DFT results

NaWF4 in C2/c by r2SCAN meta-GGA → volumetric mass density 5.98 g/cm3, decomposition energy (negative if stable) 133 meV atom⁻¹, cohesive energy of the solid 4.70 eV atom⁻¹
Ba2ZnB6O12 in R-3, #148 by G0W0@r2SCAN → calculated Eg,dir − Eg (G0W0, no excitonic effects) 0.59 eV
LiGe2VO6 in P2_1/c, #14 by r2SCAN+U → ferromagnetic stabilization energy at fixed geometry -11.4 meV per magnetic atom, Δ(E_AFM − EFM) per +1% volumetric strain 1.86 meV per magnetic atom, relative volume difference between parallel and antiparallel spin alignments (parallel minus antiparallel) 0.26 %, FM/AFM ratio of local magnetic moment magnitudes 1.01, absolute change in E_AFM − EFM at ΔV/V = +1% 1.86 meV per magnetic atom, abs(ΔV/V) required for degeneracy of the parallel and antiparallel spin configurations 4.7 %
RbVF3 in P63/mmc by r2SCAN+U → calculated smallest direct band-gap energy Eg,dir 2.94 eV
FeCo2Zn in Fm-3m, #225 by DFT (PBE) → average volume per atom 11.6 Å³/atom
LiGdPb3Bi3 in R-3m, #166 by r2SCAN meta-GGA → highest magnetic moment on any atom 7.19 μB, Js 0.00 T, modulus of the electron spin polarization P(EF) 0.0 %, E(lowest non-FM order) − E(FM) -16 meV per magnetic atom
Ni3O4 in C2/m, #12 by r2SCAN+U → volumetric mass density 5.83 g/cm3, decomposition energy (negative if stable) 56 meV atom⁻¹, electronic density of states at the Fermi level N(EF) 0.12 per eV per atom
YFe2O4 in P2/m by r2SCAN+U → total magnetic moment per atom 0.00 μB/atom
Li2CrVO4 in R-3m, #166 by r2SCAN+U (remark: the magnetic order is undecided) → highest magnetic moment on any atom 2.42 μB, Js 0.00 T
La5Bi4I in P-3m1, #164 by the learned potential PET-MAD, at its own relaxed structure and not DFT's → equilibrium volume predicted by a machine-learned interatomic potential 38.18 Å³/atom, formation energy from a machine learning potential at its own optimized geometries -1.265 eV atom⁻¹, formation energy with respect to competing phases, with relaxations and energies from the same ML interatomic potential 81 meV atom⁻¹
CsZnAsO4 in Pna2_1, #33 by HSE06 hybrid DFT → calculated smallest direct band-gap energy Eg,dir 5.22 eV
AlO(OH) in R3m by HSE06+D3 → calculated smallest direct band-gap energy Eg,dir 8.22 eV, volumetric mass density 3.25 g/cm3, decomposition energy (negative if stable) 22 meV atom⁻¹ [measured: AlO(OH) (phase not stated): density 3.01 g/cm³]
U3NiRu2Al3 in P-62m, #189 by r2SCAN meta-GGA → volumetric mass density 10.75 g/cm3, decomposition energy (negative if stable) 49 meV atom⁻¹, cohesive energy of the solid 5.41 eV atom⁻¹, electronic density of states at the Fermi level N(EF) 0.41 per eV per atom
CsVF6 (cesium hexafluorovanadate(V)) in P6_3mc, #186 by r2SCAN+rVV10 → ΔEf -3.11 eV atom⁻¹
Sr2CoRuO6 in C2/m, #12 by r2SCAN meta-GGA → highest magnetic moment on any atom 2.83 μB, Js 0.00 T, E(lowest non-FM order) − E(FM) -62 meV per magnetic atom
Sc3SiC4 in Immm by r2SCAN meta-GGA → volumetric mass density 3.94 g/cm3, decomposition energy (negative if stable) 83 meV atom⁻¹, cohesive energy of the solid 6.37 eV atom⁻¹, electronic density of states at the Fermi level N(EF) 0.25 per eV per atom